NbW$_{2}$C$_{2}$N in P3m1, +3% biaxial strain in (0001), no Poisson relaxation by DFT-LDA -> mean distance to the nearest neighbour 2.211 Å, shortest distance from N to its first shell of neighbours 2.201 Å, longest distance from N to its first shell of neighbours 2.284 Å